According to DFT-PBEsol, a neutral K vacancy in tetragonal K<sub>2</sub>TaNbO<sub>6</sub> (P4/mmm) (30-site supercell) has a mean outward NN displacement Δr around the defect of 0.023 Å and a largest atomic shift in the host crystal of 0.086 Å.